* CH₃C(CH₂)(CH₃)NH₂* → CH₃C(CH)(CH₃)NH₂* + H* on Rh(111): RPBE//rev-vdW-DF2 (remark: not checked against measurements) reaction energy (each species adsorbed separately) -0.12 eV
* reaction W(C6H6)2* → W(cyclo[CCHCHCHCHCH])(C6H6)* + H* on Si-terminated tetragonal WSi2(112): r²SCAN+rVV10//rev-vdW-DF2 (remark: this method puts whole depositions too far uphill) reaction energy (each species adsorbed separately) -2.36 eV
* methylated amorphous SiO2 (a model of SiOCH), with 2.8 Si-CH3 and 1.4 OH per nm², reaction O-H* + Ru(acac)3 → O-Ru(acac)2* + Hacac (Ru(acac)3 = tris(acetylacetonato)ruthenium) at a full inhibitor layer of (dimethylamino)trimethylsilane (bound by SiMe3(NMe2) + H* → SiC3H9* + C2H7N; 0.7 per nm²), 1.45 nm² cell: HSE06-D3(BJ)//r²SCAN+rVV10 (remark: not checked against measurements; one patch of a glass that a learned potential made; the slab may have a lower form) reaction energy (from the separated reactants to the adsorbed products) 0.52 eV
* splitting of surface-bound SiH₂F₂ into surface-bound SiHF₂ and one hydrogen adatom on the molybdenum/silicon-terminated (110) face of tetragonal MoSi₂: optB88-vdW//rev-vdW-DF2 (remark: not checked against measurements) reaction energy (each species adsorbed separately) -0.01 eV